Compound	Space group	Case	Method	Remark	Result
V$_{8}$N	#136	-	r2SCAN	-	vibrational free energy (50 K) 51 meV/atom; vibrational free energy (100 K) 49 meV/atom; vibrational free energy (200 K) 39 meV/atom; vibrational free energy (298 K) 20 meV/atom; vibrational free energy (600 K) -79 meV/atom; vibrational free energy (1000 K) -267 meV/atom
stannum indium sulfide	#160	-	r2SCAN	-	elastic constant (C11) 92.8 GPa; elastic constant (C12) 40.0 GPa; elastic constant (C13) 33.1 GPa; elastic constant (C33) 107 GPa; elastic constant (C44) 19.8 GPa; elastic constant (C14) 11.1 GPa
CaNb$_{4}$O$_{11}$	#182	-	r2SCAN	-	highest polar longitudinal frequency 883 cm-1
In$_{3}$GeO$_{6}$	#36	conduction electrons	r2SCAN + SOC	The undoped crystal's own electrons and holes change the coefficient by 10 μV/K or more up to 10²¹ per cm³ at 300 K, up to 10²¹ at 600 K and up to 10²¹ at 900 K, and the second set's often at heavier doping and lower temperature too. Those values, of which some even have their sign reversed, hang on the overlap, and on giving electrons and holes the same relaxation time. r2SCAN can close a real gap. HSE06 gives these bands no gap	Seebeck coefficient at 300 K (doping 1e+18 per cm³) 0 μV/K; Seebeck coefficient at 300 K (doping 1e+19 per cm³) 0 μV/K; Seebeck coefficient at 300 K (doping 1e+20 per cm³) 0 μV/K; Seebeck coefficient at 300 K (doping 1e+21 per cm³) 1 μV/K
Ba7Ti2Nb4O21	R-3m	at 300 K	r2SCAN	-	frequency below which heat is carried in 100 nm grains (50%) 65 cm-1; frequency below which heat is carried in 100 nm grains (90%) 271 cm-1
KBPO$_{4}$F	#9	-	r2SCAN	-	elastic constant (C46) -0.3 GPa
Ba$_{3}$ZnO$_{4}$	#167	-	r2SCAN	-	mean longitudinal polar phonon 46 meV
Sr2ZnBiP	P21/m	electrons	r2SCAN + SOC	The undoped crystal's own electrons and holes change the coefficient by 10 μV/K or more up to 10¹⁹ per cm³ at 600 K and up to 10¹⁹ at 900 K, and the second set's often at heavier doping and lower temperature too. Those values, of which some even have their sign reversed, hang on the gap, and on giving electrons and holes the same relaxation time. r2SCAN usually makes a gap too narrow. HSE06 gives these bands a gap of 0.68 eV	highest power factor over relaxation time (300 K) 13 ×10¹⁰ W/(m K² s); highest power factor over relaxation time (600 K) 30 ×10¹⁰ W/(m K² s); highest power factor over relaxation time (900 K) 45 ×10¹⁰ W/(m K² s)
In$_{4}$B$_{6}$O$_{15}$	#146	conduction electrons	r2SCAN + SOC	-	Seebeck coefficient at 600 K (doping 1e+18 per cm³) -506 μV/K; Seebeck coefficient at 600 K (doping 1e+19 per cm³) -310 μV/K; Seebeck coefficient at 600 K (doping 1e+20 per cm³) -133 μV/K
Mg$_{3}$MoO$_{6}$	#146	-	r2SCAN	-	elastic constant (C15) -5.4 GPa
HgIn$_{4}$P$_{4}$S	#160	-	r2SCAN + SOC	The undoped crystal's own electrons and holes change the coefficient by 10 μV/K or more up to 10¹⁸ per cm³ at 900 K, and the second set's often at heavier doping and lower temperature too. Those values hang on the gap, and on giving electrons and holes the same relaxation time. r2SCAN usually makes a gap too narrow. HSE06 gives these bands a gap of 1.16 eV	undoped conductivity over relaxation time (600 K) 0.0020 ×10¹⁸ per Ω m s; undoped conductivity over relaxation time (900 K) 0.044 ×10¹⁸ per Ω m s
C$_{4}$H$_{7}$ClN$_{2}$Na$_{2}$O$_{4}$S	#74	p-type carriers	r2SCAN + SOC	-	Seebeck coefficient at 300 K (doping 1e+18 per cm³) 660 μV/K; Seebeck coefficient at 300 K (doping 1e+19 per cm³) 461 μV/K; Seebeck coefficient at 300 K (doping 1e+20 per cm³) 263 μV/K; Seebeck coefficient at 300 K (doping 1e+21 per cm³) 70 μV/K